Simulation summary

transition-state theory on rev-vdW-DF2//r²SCAN+rVV10 predicts that BCl3 adsorbed on a-Si₃N₄ with an areal density of 4.3 per nm² for NH₂ and 4.3 per nm² for NH (supercell area of 1.16 nm²) (remark: not checked against measurements; includes a surface proton's move; one patch of a glass that a learned potential made; the slab has a lower form) has an Arrhenius activation energy of molecular desorption at 250 °C of 1.60 eV, a log10 of the rate constant for non-dissociative desorption in s⁻¹ at 150 °C of -1.6, a log10 of the rate constant for non-dissociative desorption in s⁻¹ at 250 °C of 2.0, a log10 of the rate constant for non-dissociative desorption in s⁻¹ at 350 °C of 4.5 and a log10 of the rate constant for non-dissociative desorption in s⁻¹ at 450 °C of 6.2.
transition-state theory on ωB97M-V//r²SCAN+rVV10 predicts that HfCl4 adsorbed on a full inhibitor layer of HCOOH (bound by HCOOH + OH* → CHO2* + H2O; 4.1 per nm²), less one molecule per cell, on amorphous SiO₂ surface with an OH density of 4.1 nm⁻² (supercell area of 1.45 nm²) (remark: not checked against measurements; one patch of a glass that a learned potential made; the slab has a lower form; with estimated vibrations) has an Arrhenius activation energy of molecular desorption at 250 °C of 1.25 eV, a log10 of the rate constant for non-dissociative desorption in s⁻¹ at 150 °C of 2.9, a log10 of the rate constant for non-dissociative desorption in s⁻¹ at 250 °C of 5.7 and a log10 of the rate constant for non-dissociative desorption in s⁻¹ at 350 °C of 7.6.
transition-state theory on optB88-vdW//r²SCAN+rVV10 gives ZrCl4 adsorbed on a full inhibitor layer of (dimethylamino)trimethylsilane (bound by SiMe3(NMe2) → SiC5H14N* + ½ H2; 2.0 per nm²) on W(110) (clean surface) (supercell area of 1.48 nm²) (remark: not checked against measurements; the inhibitors move aside, over an unknown barrier; with estimated vibrations) an Arrhenius activation energy of molecular desorption at 250 °C of 1.43 eV, a log10 of the rate constant for non-dissociative desorption in s⁻¹ at 150 °C of 0.6, a log10 of the rate constant for non-dissociative desorption in s⁻¹ at 250 °C of 3.9 and a log10 of the rate constant for non-dissociative desorption in s⁻¹ at 350 °C of 6.1.
transition-state theory on r²SCAN+rVV10 gives H2 adsorbed on Ru(0001) (clean surface) (supercell area of 1.01 nm²) (remark: the adsorbed molecule has a nearly broken bond) an Arrhenius activation energy of molecular desorption at 250 °C of 0.64 eV, a base-10 logarithm of the Arrhenius A factor for non-dissociative desorption in s⁻¹ at 250 °C of 14.7, a log10 of the rate constant for non-dissociative desorption in s⁻¹ at 150 °C of 7.1, a log10 of the rate constant for non-dissociative desorption in s⁻¹ at 250 °C of 8.5, a log10 of the rate constant for non-dissociative desorption in s⁻¹ at 350 °C of 9.5 and a log10 of the rate constant for non-dissociative desorption in s⁻¹ at 450 °C of 10.2.
transition-state theory on r²SCAN+rVV10 gives MoO2Br2 adsorbed on a full inhibitor layer of (dimethylamino)trimethylsilane (bound by SiMe3(NMe2) + H* → SiC3H9* + C2H7N; 2.7 per nm²), less one molecule per cell, on amorphous Al2O3 with 7.2 OH per nm² (1.11 nm² cell) (remark: not checked against measurements; one patch of a glass that a learned potential made; the slab has a lower form; with estimated vibrations) an Arrhenius activation energy of molecular desorption at 400 °C of 1.42 eV, a base-10 logarithm of the Arrhenius A factor for non-dissociative desorption in s⁻¹ at 400 °C of 17.4, a log10 of the rate constant for non-dissociative desorption in s⁻¹ at 250 °C of 3.7, a log10 of the rate constant for non-dissociative desorption in s⁻¹ at 400 °C of 6.8 and a log10 of the rate constant for non-dissociative desorption in s⁻¹ at 550 °C of 8.7.
transition-state theory on HSE06-D3(BJ)//r²SCAN+rVV10 predicts that H2O adsorbed on a full inhibitor layer of butylamine (bound by BuNH2 + OH* → C4H10N* + H2O; 4.2 per nm²) on amorphous HfO2 with 6.7 OH per nm² (1.19 nm² cell) (remark: r2SCAN+rVV10 missed its lab check on layers' densities and losses; one patch of a glass that a learned potential made) has an Arrhenius activation energy of molecular desorption at 250 °C of 0.73 eV, a log10 of the rate constant for non-dissociative desorption in s⁻¹ at 150 °C of 8.2, a log10 of the rate constant for non-dissociative desorption in s⁻¹ at 250 °C of 9.9, a log10 of the rate constant for non-dissociative desorption in s⁻¹ at 350 °C of 11.0 and a log10 of the rate constant for non-dissociative desorption in s⁻¹ at 450 °C of 11.8.